Computed values

[rev-vdW-DF2] a-SiO2 terminated by OH at an areal density of 4.1 nm⁻², band of the Si-O stretch of O bonded to Hf and Si (mixed with the motion of the slab's own bonds; one mode per cell) at the reacting site after the step O-H* + HfCl4 → O-HfCl3* + HCl, 1.5 nm² cell (remark: such values missed their lab check in r2SCAN+rVV10; one small patch, and a learned potential made the glass; the product may have lower forms): harmonic normal-mode frequency = 1054 cm-1
[r²SCAN+rVV10] SiF4 on the hydroxylated (001) facet of monoclinic-phase HfO2 bearing 7.6 bridging OH nm⁻², coverage 0.95 per nm², intact: minimum F-Hf distance between adsorbate F and surface Hf = 2.17 Å, minimum Si-O distance between adsorbate Si and surface O = 1.69 Å, shortest hydrogen bond donated by surface O-H groups, H···F distance = 2.18 Å, largest Si-F bond length change, adsorbed minus free molecule = 0.264 Å